| compound | symmetry | method | net moment [μB/atom] |
|---|---|---|---|
| RbCl3 | Pa-3 | DFT (r2SCAN) | 0.00 |
| Li4UO5 | I4/m, tetragonal | DFT (r2SCAN) | 0.00 |
| MgMnVTe3 | P-6m2, hexagonal | r2SCAN+rVV10 | 0.00 |
| SrHf(BO3)2 | R-3 | r2SCAN+U | 0.00 |
| antifluorite sodium telluride | - | DFT (r2SCAN) | 0.00 |
| CsLaTa2O7 | P4/mmm, tetragonal | r2SCANh | 0.00 |
| ScTiN2 | I41/amd | DFT (r2SCAN) | 0.00 |
| CrRu | Pm-3m, cubic | DFT (r2SCAN) | 0.00 |
| Mn3Rh4As | R-3m, rhombohedral | DFT (r2SCAN) | 1.75 |
| NaBa2ReH6 | Fm-3m, cubic | DFT (r2SCAN) | 0.00 |
| Li5V3O8 | R-3m | DFT (r2SCAN) | 0.00 |
| Mn3Ni2Al | P4/mmm, tetragonal | DFT (r2SCAN) | 0.82 |